First-principles data

formula & space group & functional & formation energy [eV/atom] \\
\hline
As$_2$KPd$_2$Y & #194 & DFT-r2SCAN & -0.90 \\
AcBiTeTh & #123 & DFT-PBEsol & -1.01 \\
LaCuSb2 & P4/nmm & DFT-r2SCAN & -0.83 \\
INZn$_2$ & #122 & DFT-r2SCAN & -0.32 \\
CuTe$_2$Ti & #156 & DFT-r2SCAN & -0.46 \\
CsNdO2 & P63/mmc & DFT-r2SCAN & -2.77 \\
InO$_{10}$Sn$_2$Ta$_3$ & #123 & DFT-r2SCAN & -2.33 \\
BLiPd$_2$ & #160 & DFT-r2SCAN & -0.16 \\